Simulation summary

Q: What does transition-state theory on rev-vdW-DF2//r2SCAN+rVV10 give for the reaction O-H* + Ru(cymene)(chd) → O-Ru(cymene)(chd·H)* (Ru(cymene)(chd) = (1,3-cyclohexadiene)(p-cymene)ruthenium) at a full inhibitor layer of bis(dimethylamino)dimethylsilane (bound by SiMe2(NMe2)2 + H* → SiC4H12N* + C2H7N; 2.1 per nm²), less one molecule per cell, on a-SiO2 (4.1 OH/nm²) (cell footprint 1.45 nm², gas pressure set to 10 Pa) (remark: not checked against measurements; one patch of a glass that a learned potential made; the reference layer relaxed to a lower form; the slab has a lower form; with estimated vibrations)?
A: The E_a(from adsorbed state, 250 °C) in the Arrhenius rate law is 0.89 eV, the log k (base 10, k in s⁻¹) for the surface reaction from the adsorbed state at 250 °C is 3.4, the log10 of the reverse rate constant in s⁻¹ at 250 °C is 12.5 and the log10 of the site-normalized forward reaction rate in s⁻¹ at 250 °C, treating the reaction as irreversible is -4.3.

Q: What does HISS give for C on Si's site near the interface of nitrided SiO2 on 4H-SiC(11-20) (3.7 Å past interface 2 into 4H-SiC, position bonded to 4 carbon atoms) (remark: one site in one model; the same calculation in HSE06 missed its lab check)?
A: The effective electron correlation energy, U_eff, of the defect in charge state 0 is 3.41 eV and the effective electron correlation energy, U_eff, of the defect in charge state -1 is 0.24 eV.

Q: What does r2SCAN with a full core hole give for an O atom (neighbours Ga at 1.80 Å (which has 4 O), In at 2.11 Å (5 O), In at 2.13 Å (5 O)) in low-density non-crystalline InGaZnO4 (mass density 4.75 g/cm³) (defect-free, melt-quenched sample 1, broadened by 1 eV, energy scale aligned to the experimental peak of ZnO) (remark: not checked against measurements; a learned potential made the glass)?
A: The σ_peak (O K-edge absorption, 1st of 2 peaks) is 1.03 Mb and the O K-edge absorption cross section at the 2nd of 2 peaks is 0.88 Mb.

Task: estimate the r2SCAN+rVV10 on rescaled rev-vdW-DF2 geometries result for F out-diffusion at the stepped Mo(321) surface (1.8 F atoms/nm², from the lowest-energy site at a depth of 2.15–4.3 Å to the lowest-energy site within 2.15 Å below the surface) (remark: not checked against measurements).
Answer: energy barrier for the entire pathway, neglecting zero-point vibrational energy 0.21 eV

Task: estimate the transition-state theory on r2SCAN+rVV10 result for the reaction Si-Si + HF → Si-F + H-Si of one molecule with one Si-Si bond in amorphous Si40O70 (SiOₓ, x = 1.75) (one 2.29 Å bond screened for low saddle-point energy, nearest neighbours 3 O plus 1 Si for the attacked Si and 3 O plus 1 Si for the leaving Si, whose remaining bonds lie 100°, 109° and 120° from this one) (remark: not checked against measurements; the glass is a bond-switching model; other bonds change too; no tunnelling or back reaction).
Answer: log₁₀(k_0/s⁻¹) at 900 °C, with the zero-point term absorbed into the prefactor k_0 13.4

Task: estimate the HSE result for C at an interstitial site (C(i)) in Ge-I (at the measured lattice, charge +1, C2v symmetry, local vibrational mode: the 2nd highest of 2).
Answer: vibrational wavenumber in the harmonic approximation using a cell with 64 sites and a single k point 750 cm-1

Task: estimate the r2SCAN+rVV10//rev-vdW-DF2 result for a layer of atomic iodine adsorbed on the β-Mo2N(001) face terminated by both molybdenum and nitrogen (slab area 1.08 × 10⁻¹⁴ cm² per cell) (remark: not checked against measurements).
Answer: integral formation energy per adsorbate at 6.5 nm⁻², referred to gaseous I2 -2.34 eV

Q: What does LAK on r2SCAN geometries give for a Zn atom (neighbours O at 1.92, 1.94 and 1.98 Å; H at 1.68 Å; nearest metal Zn at 2.80 Å; 1.68 Å from the defect) at an O vacancy holding two H (charge +1; as two H on metals; the missing O was bonded to 1 In and 3 Zn; nearest metals Zn at 1.9 Å, Zn at 2.1 Å, Zn at 2.2 Å, In at 2.4 Å and Zn at 3.0 Å) in amorphous In-Zn-O with In:Zn = 1:3 (remark: a learned potential made the glass; the structure isn't a minimum in HSE06; the isotropic part lacks core polarization; this form is never the stable one in HSE06)?
A: The ⁶⁷Zn Fermi contact coupling constant is -4.9 MHz, the smallest-magnitude principal value of the ⁶⁷Zn hyperfine tensor is 11.3 MHz, the principal ⁶⁷Zn hyperfine coupling constant of intermediate magnitude is -12.2 MHz and the zinc-67 principal hyperfine parameter A of largest magnitude is -13.8 MHz.